Computed values

Within rev-vdW-DF2, adsorbed Ti(NH2)(HI) on N/Ti-terminated TiN(100) (remark: some starts fell apart, so it may be short-lived) is found to have a minimum bond length from adsorbed-species titanium to surface nitrogen of 1.90 angstrom, a shortest adsorbate-surface Ti-Ti bond length of 2.84 angstrom, a minimum bond length from adsorbed-species iodine to surface titanium of 3.31 angstrom, a minimum bond length from adsorbed-species nitrogen to surface titanium of 2.22 angstrom, a Ti-I bond length of the adsorbed species of 2.70 angstrom and an I-H bond length of the adsorbed species of 1.85 angstrom.